Q: What does r2SCAN+rVV10 with HSE06 band edges give for BN(110) (F-43m) deposited on SrO(100) (Fm-3m), lattice match 2?
A: The valence offset (film less substrate) is 1.22 eV and the conduction offset (film less substrate) is 2.24 eV.

Task: estimate the r2SCAN+rVV10 with HSE06 band edges result for R-3 NiTiO3(0001) on F-43m AlSb(111)B.
Answer: valence offset (film less substrate) -2.62 eV and conduction offset (film less substrate) -0.00778 eV

Q: What does r2SCAN+rVV10 with HSE06 band edges give for CdS(110) (F-43m) deposited on NaI(100) (Fm-3m)?
A: The valence offset (film less substrate) is -0.236 eV and the conduction offset (film less substrate) is -2.59 eV.

Task: estimate the r2SCAN+rVV10 with HSE06 band edges result for LaOF(100) (P4/nmm) deposited on BP(110) (F-43m).
Answer: valence offset (film less substrate) -0.248 eV and conduction offset (film less substrate) 4.20 eV

Task: estimate the r2SCAN+rVV10 with HSE06 band edges result for ZnSe(110) (F-43m) deposited on ZrOS(110) (P213).
Answer: valence offset (film less substrate) 1.27 eV and conduction offset (film less substrate) 0.130 eV

Task: estimate the r2SCAN+rVV10 with HSE06 band edges result for GeTe(11-20) (R3m) deposited on Cu2O(110) (Pn-3m).
Answer: valence offset (film less substrate) 0.504 eV and conduction offset (film less substrate) -0.743 eV

Task: estimate the r2SCAN+rVV10 with HSE06 band edges result for AlGaN2(100) (Pmc21) [wurtzite (11-20)] deposited on GaN(11-20) (P63mc), lattice match 2.
Answer: valence offset (film less substrate) -0.454 eV and conduction offset (film less substrate) 0.735 eV

Task: estimate the r2SCAN+rVV10 with HSE06 band edges result for PtP2(110) (Pa-3) deposited on CuGaS2(101) (I-42d).
Answer: valence offset (film less substrate) 0.182 eV and conduction offset (film less substrate) -0.244 eV

Q: What does r2SCAN+rVV10 with HSE06 band edges give for Zr2N2S(0001) (P63/mmc) deposited on InSe(0001) (P-6m2)?
A: The valence offset (film less substrate) is -0.154 eV and the conduction offset (film less substrate) is 0.176 eV.

Task: estimate the r2SCAN+rVV10 with HSE06 band edges result for SrTiO3(100) (Pm-3m) deposited on Si3Ge(110) (P-4m2) [diamond structure (100)], lattice match 2.
Answer: valence offset (film less substrate) -2.74 eV and conduction offset (film less substrate) -0.234 eV

Task: estimate the r2SCAN+rVV10 with HSE06 band edges result for BaTiSi3O9(11-20) (P-6c2) deposited on Ba2CaWO6(101) (I4/m).
Answer: valence offset (film less substrate) -1.70 eV and conduction offset (film less substrate) -0.877 eV

Task: estimate the r2SCAN+rVV10 with HSE06 band edges result for TiO2(101) (I41/amd) deposited on InAs(110) (F-43m).
Answer: valence offset (film less substrate) -3.04 eV and conduction offset (film less substrate) 0.259 eV

Task: estimate the r2SCAN+rVV10 with HSE06 band edges result for GeTe(100) (Fm-3m) deposited on PdSe2(001) (Pbca).
Answer: valence offset (film less substrate) 0.280 eV

Q: What does r2SCAN+rVV10 with HSE06 band edges give for Si(100) (Fd-3m) deposited on ZnGeN2(010) (Pna21)?
A: The valence offset (film less substrate) is 2.27 eV and the conduction offset (film less substrate) is 0.122 eV.

Task: estimate the r2SCAN+rVV10 with HSE06 band edges result for P3121 AlPO4(10-10) on Fd-3m C(110), fit 2.
Answer: valence offset (film less substrate) -3.27 eV

Task: estimate the r2SCAN+rVV10 with HSE06 band edges result for WSe2(0001) (P63/mmc) deposited on YTaO4(001) (P2/c).
Answer: valence offset (film less substrate) 3.42 eV and conduction offset (film less substrate) -0.793 eV